First-principles data

crystal & space group & case & method & transition level ε(2+/0) measured from the VBM [eV] & transition level ε(2+/0) measured down from the CBM [eV] & acceptor ionization energy (0/-) [eV] & transition level ε(0/-) measured down from the CBM [eV] & transition level ε(-/2-) measured from the VBM [eV] & transition level ε(-/2-) measured down from the CBM [eV] \\
\hline
B4C & Cm & S on C's site, site 2a at 0.2 0 0.99 & r2SCAN with HSE06 band edges & 1.89 & 1.91 & 3.06 & 0.74 & 3.35 & 0.45 \\